| Crystal | Symmetry | Theory | Result |
|---|---|---|---|
| ZnAs₂O₄ | No. 135 | r²SCAN | linear pressure coefficient of Eg 12.7 meV/GPa; calculated volume deformation potential of the band gap aV -0.73 eV; calculated dE_g^dir/d ln V -0.29 eV; bulk modulus 57.6 GPa |
| Ca₃Mg₂Al₄ | No. 12 | r²SCAN | unscreened Drude plasma energy 3.20 eV; minimum Drude plasma frequency over polarization directions 2.66 eV; lowest plasmon frequency 11.96 eV; plasmonic figure of merit −ε′/ε″ at 633 nm 0.42; solar absorptance of an opaque sample 39 %; light transmittance τv of a 10 nm layer 24 % |